Computed values

## a-Ga<sub>2</sub>O<sub>3</sub>, O atom (neighbours Ga at 1.90 Å (which has 4 O), Ga at 1.93 Å (4 O), Ga at 1.96 Å (5 O); 2.3 Å from the defect) at an O vacancy holding one H (charge +1; as H on metal; the missing O was bonded to 3 Ga; nearest metals Ga at 1.9 Å, Ga at 1.9 Å, Ga at 2.2 Å, Ga at 3.2 Å and Ga at 3.4 Å)
r²SCAN results
remark: such values missed their lab check; a learned potential made the glass
¹⁷O QCC (C_Q): 5.04 MHz
η<sub>Q</sub>: 0.26